Simulation summary

An O atom (bonded to 1 In and 2 Zn at 1.88 to 1.99 Å) in amorphous InGaZnO₄ with a low mass density of 4.75 g cm⁻³ (quenched, defect-free, sample ID 4) was studied in r2SCAN (remark: such values missed their lab check; a learned potential made the glass), where its quadrupole coupling C_Q of ¹⁷O equals 5.52 MHz and its field-gradient asymmetry η equals 0.39.